HISS predicts that a neutral Ti antisite on the Zr site (Ti_Zr) in a sheet of ZrTiI₄ (36-atom host supercell) (remark: doubtful: the cells may be in different spin or electronic states, so their differences needn't come from the stated change) has a calculated width of the largest electronic gap close to E_F of 0.434 eV.
r2SCAN predicts that rhombohedral Sc₄Ir₂Pt (R3̄m, #166) has a DOS within ~0.2 eV of E_F of 0.510 states/eV per atom.
HSE06 gives orthorhombic Ca₆Pd₅Ag(010) (Cmmm, #65) (slab thickness = 22.3 Å) a vacuum work function of 2.88 eV.
HSE06 gives MgZn5STe5 (Pm) an avg. distance from Te to its 4 NNs of 2.669 angstrom.
r2SCAN gives the (100) surface of VAu3 (P4/nmm) (9.3 Å film) an E_surf of 1.19 J m⁻².
PBEsol predicts that monoclinic Y₃Ag₈(001) (C2/m, #12) (slab thickness = 10.9 Å) has an E_surf of 1.26 J m⁻².
HSE06 gives rhombohedral ScHf₂Rh₄Zn (R3̄m, #166) a calculated energy band gap of 0.00 eV.
PBEsol predicts that orthorhombic Au₃SbBi₂(100) (Cmcm, #63) (slab thickness = 6.8 Å) has an E_surf of 0.60 J m⁻².
AM05 gives Si substituting for P (site 3 of 4) in In2PAs (P3m1) (1 in 12) (remark: doubtful) a net spin magnetic moment per cell of 0.005 Bohr magnetons and a largest on-site spin moment of 0.001 Bohr magnetons.
PET-MAD-S 1.6 (machine-learned potential) gives a substitutional P impurity at the Sb site (P_Sb) in orthorhombic CuSbSnS₄ (Imma, #74) (1 in every 4 substituted) a ΔE_sub of 0.63 eV.
r2SCAN gives rhombohedral FeCo₃Ni₃ (R3m, #160) a net spin moment of 1.50 μB per atom.
PBEsol+DMFT predicts that monoclinic VIr (C2/m, #12) has a largest paramagnetic-state d-shell local moment at long times of 0.316 Bohr magnetons, a largest instantaneous d-shell magnetic moment of 1.868 Bohr magnetons and a quasiparticle mass enhancement of 1.280.
HSE06 predicts that orthorhombic Sc₆NiGa₅(010) (Cmmm, #65) (slab thickness = 6.9 Å) (remark: doubtful: the result may have an error that comes from the set-up or the analysis) has a vacuum work function of 4.27 eV.
HSE06 predicts that a substitutional Be impurity at the Mg site (Be_Mg) in tetragonal MgAs₂ (I4₁22, #98) (1 in every 16 substituted) (remark: doubtful: it includes the strain energy of another functional's geometry) has a ΔE_sub of 1.30 eV.
r2SCAN+rVV10 predicts that monoclinic silver chromium thiophosphate (P2/c, #13) (remark: not the ground state) has an average interlayer spacing of 6.516 angstrom.
DD-RSH-CAM gives a substitutional S impurity at the O site (S_O) (site 1 of 2) in rhombohedral MgY₂HfO₆ (R3, #146) (1 in every 24 substituted) a calculated width of the largest electronic gap close to E_F of 6.827 eV and a calculated gap between the highest occupied and lowest unoccupied levels of 6.827 eV.